{"compound": "cubic YMn₃Al₄O₁₂", "space_group": "Im-3, No. 204", "system": "Cd_Mn, 1 in every 6 substituted", "method": "PBEsol+DMFT", "remark": "not the ground state", "largest lasting moment of a d shell in the paramagnet [μB]": 3.978, "largest instantaneous moment of a d shell [μB]": 4.061}
{"compound": "orthorhombic Ga₂BN₂P (100)", "space_group": "Imm2, No. 44", "system": "9.6 Å thick", "method": "r2SCAN+rVV10", "ionization energy [eV]": 5.55}
{"compound": "rhombohedral Ti₁₂Zn₁₁CoN₄", "space_group": "R-3m, No. 166", "method": "vdW-DF2", "density of states within about 0.4 eV of the Fermi level [states/eV per atom]": 0.754}
{"compound": "monoclinic ZrTeSe₄", "space_group": "C2/m, No. 12", "system": "neutral V_Te, 36-atom supercell, elemental reference states", "method": "r2SCAN+D3(BJ)", "remark": "doubtful: the cell, or its vacuum, may be too small for this result", "defect formation energy [eV]": 1.34}
{"compound": "CsRbO", "space_group": "R3m", "system": "(11-20) surface, 6.2 Å film", "method": "DFT (r2SCAN)", "surface energy [J/m2]": 0.30}
{"compound": "Sc3Mo4", "space_group": "I4/mmm", "method": "hybrid DFT (HSE06)", "calculated band gap [eV]": 0.00}
{"compound": "cubic Ti₆Pt₇Al₁₆", "space_group": "Fm-3m, No. 225", "method": "DFT (r2SCAN)", "lattice constant a [Å]": 12.16}
{"compound": "CrMoCN", "space_group": "P-3m1", "system": "(11-20) surface, 5.5 Å film", "method": "DFT (PBEsol)", "remark": "doubtful: differences from other cells or methods may come from unequal k-meshes, smearings or other settings", "largest spin moment on one atom [μB]": 0.931}